Simulation summary

| Compound | Case | Method | Remark | log10 of the surface reaction rate constant relative to the adsorbed state, k in s⁻¹, T = 250 °C |
|---|---|---|---|---|
| amorphous SiO2 with 4.1 OH/nm² | reaction O-H* + SiHCl3 → O-SiCl3* + H2, supercell area 1.45 nm², p_gas = 10 Pa | transition-state theory on rev-vdW-DF2//r2SCAN+rVV10 | this method missed its lab check on sticking probabilities; one patch of a glass that a learned potential made; the slab has a lower form; with estimated vibrations | -0.9 |